| Formula | Case | Method | Remark | d_min(N–Al) [Å] | Longest N–Al bond [Å] | N(surface)-Hf(adsorbate) bond distance [Å] |
|---|---|---|---|---|---|---|
| AlN(10-10) (clean surface) | surface N atom (bonded to 3 Al, and to Hf of the adsorbate; level with the adsorbate-free surface's top heavy atom) beside intact adsorbed Hf(NEtMe)4, coverage 0.59 × 10¹⁴ cm⁻² | r²SCAN+rVV10 | partly dissociated, with a bond stretched by over 18%; at best metastable, as a reacted form is lower | 1.86 | 1.89 | 2.25 |